- cubic Cu3Ti in Pm-3m: r2SCAN meta-GGA softest optical mode frequency at q = 0 (negative if unstable) 140.7 1/cm
- orthorhombic AlRu2Sc2 in Immm, (001)-plane biaxial strain: +1.6%, cell clamped out of plane: r2SCAN meta-GGA average nearest-neighbor distance ⟨d_NN⟩ 2.634 Å, minimum distance from Al to its nearest neighbors 2.583 Å, maximum first-shell bond length around aluminum 2.583 Å
- monoclinic V2MgO6 in C2/m, uniaxial strain ∥ [100]: -3.6%, transverse dimensions constant: r2SCAN meta-GGA long-wavelength index of refraction (isotropic average) 1.998
- tetragonal InAgAuPd in I-4m2, -2.4% (100) biaxial strain: r²SCAN+SOC calculated electronic band gap 0.00 eV
- tetragonal CsIF in I4/mmm: DFT (PBEsol) m_e* 0.85 m_0
- Ti2Sn3S7Se3 in P3m1, -0.75% uniaxial strain along [11-20]: revPBE0 (remark: doubtful: the cells may differ in a second way, such as a distortion that only some of them made, so their differences needn't come from the stated change) calculated electronic band gap 1.49 eV
- TaVCu6Zn4 in I4/mmm, at 15 GPa: MACE-MPA-0 (machine-learned potential) atomic volume 12.0 Å3/atom
- cubic ZnCuGe in F-43m: HSE06 hybrid DFT atomic volume 16.0 Å3/atom
- cubic CuMoV2 in Fm-3m: vdW-DF2 N(E) within ~0.2 eV of E_F 1.372 states/eV per atom
- rhombohedral Cu3K2CsAs2 in R-3m, at 4 gigapascals: r2SCAN meta-GGA (remark: without LO-TO splitting) highest-frequency Γ mode without LO–TO splitting 313 1/cm
- monoclinic RbFrSe2S2 in C2/m: HSE12s (remark: doubtful: it includes the strain energy of another functional's geometry) excess enthalpy over a mechanical mixture of C2/m FrRbSe4 and C2/m FrRbS4 25.55 meV/atom
- orthorhombic VSnGe2 in Pmc2_1: DFT (PBEsol) ρ 6.585 g/cm3, average nearest-neighbor distance ⟨d_NN⟩ 2.534 Å, lattice parameter a 2.810 Å, unit cell dimension b 8.751 Å, c-axis length 6.459 Å, average of the 4 shortest interatomic distances from the V site 2.493 Å
- AcAgOSe in P4/nmm, +0.5% biaxial strain in the (110) plane: DFT (PBEsol) (remark: doubtful) mean electronic dielectric constant ε_∞ 7.524, long-wavelength index of refraction (isotropic average) 2.743
- orthorhombic W2TaC2 in Immm: SevenNet-l3i5 (machine-learned potential) softest optical mode frequency at q = 0 (negative if unstable) 89.26 1/cm
- monoclinic As4Se3Te3 in Cm: r²SCAN+D3(BJ) minimum distance from Se to its nearest neighbors 2.503 Å, maximum first-shell bond length around selenium 3.011 Å
- wurtzite GaP in P63mc, -1.5% biaxial strain in the (11-20) plane: DFT-LDA strain energy per atom 5.539 meV/atom, average in-plane normal stress (+ tensile, − compressive) -2.948 GPa